Computed values

Formula & Space group & System & Functional & Result \\
\hline
PbLaO2Br & Cmcm & - & DFT-r2SCAN & magnetic moment per atom 0.0 μ_B/atom \\
α-Bi2Ti4O11 & - & - & r2SCAN, of the electrons alone, at long wavelengths & refractive index 2.455; refractive index anisotropy (Δn) 0.133 \\
Ce1 Ni1 Sn1 & #216 & - & DFT-r2SCAN & magnetic moment per atom 0.0 μ_B/atom \\
Mo3 Pt1 & #11 & - & DFT-r2SCAN & magnetic moment per atom 0.0 μ_B/atom \\
Na3 O4 V1 & #31 & - & r2SCAN+rVV10 & magnetic moment per atom 0.0 μ_B/atom \\
Pd1 S2 Se2 Zr1 & #166 & no spin & r2SCAN+rVV10 & bulk modulus 37 GPa \\
B2 O6 Te1 & #14 & - & DFT-r2SCAN & volume per atom 10 Å^3/atom \\
CaI2·2H2O & #12 & - & rev-vdW-DF2 & volume per atom 20 Å^3/atom \\